Computed values

DFT-PBEsol predicts that Y₃AsS₂ (space group Immm, #71) has a lowest optical phonon frequency at Γ (imaginary shown as negative) of 103.1 1/cm.
DFT-PBEsol gives LaRhGa (space group P-62m, #189) a lowest optical phonon frequency at Γ (imaginary shown as negative) of 70.94 1/cm.
MACE-MPA-0 (machine-learned potential) predicts that VWAl (space group P3m1, #156) has a lowest optical phonon frequency at Γ (imaginary shown as negative) of 164.8 1/cm.
DFT-PBEsol gives Ta3Mo8 (space group C2/m) a lowest optical phonon frequency at Γ (imaginary shown as negative) of 132.4 1/cm.
PET-OMat-S (machine-learned potential) gives Ni4Cu5 (space group I4/mmm) a lowest optical phonon frequency at Γ (imaginary shown as negative) of 156.3 1/cm.
PET-OMAD-S (machine-learned potential) gives MgSc₄PdCu₂ (space group R-3m, #166) a lowest optical phonon frequency at Γ (imaginary shown as negative) of 52.68 1/cm.
DFT-PBEsol predicts that CsLiTeCl₆ (space group P312, #149) has a lowest optical phonon frequency at Γ (imaginary shown as negative) of 38.02 1/cm.
rVV10 predicts that TaMoSe₄ (space group Pm, #6) has a lowest optical phonon frequency at Γ (imaginary shown as negative) of 64.37 1/cm.
DFT-PBEsol predicts that SrMg₂Au₄Al (space group R-3m, #166) has a lowest optical phonon frequency at Γ (imaginary shown as negative) of 46.29 1/cm.
rigid-ion Morse (force field) predicts that Ca₂Ti₂SnO₈ (space group C2/m, #12) has a lowest optical phonon frequency at Γ (imaginary shown as negative) of 117.6 1/cm.
MACE-MPA-0 (machine-learned potential) gives MgAc₂O₄ (space group I4/mmm, #139) a lowest optical phonon frequency at Γ (imaginary shown as negative) of 55.98 1/cm.
WC gives NbNi₂Al₃ (space group P4/mmm, #123) a lowest optical phonon frequency at Γ (imaginary shown as negative) of 128.7 1/cm.